Simulation summary

Formula & Symmetry & System & Functional & Remark & ²⁷Al isotropic hyperfine coupling constant [MHz] & ²⁷Al anisotropic hyperfine constant b (A∥ = a + 2b) [MHz] \\
\hline
wurtzite AlN & P63mc & Ge on Al's site next to Ge on Al's site, charge -1, spin 1/2, about Cs symmetry, nucleus: Al with 4 N at 1.87 to 1.89 Å, 3.24 Å from the atom with the most spin, mean of 2 alike & HSE06 & this charge is never the stable one; the isotropic part lacks core polarization & 10.1 & 1.59 \\
theta-aluminum oxide & - & nearest-neighbor F$_{\mathrm{O}}$–Ga$_{\mathrm{Al}}$ pair, charge 0, spin 1/2, on the Al site with 4 O at a mean 1.77 Å and the O site with 3 Al at a mean 1.83 Å, about Cs symmetry, nucleus: Al with 6 O at 1.82 to 2.02 Å, 3.25 Å from the atom with the most spin, mean of 2 alike & PBEsol on HSE06 geometries & this charge is never the stable one; the isotropic part lacks core polarization & 27.9 & 1.03 \\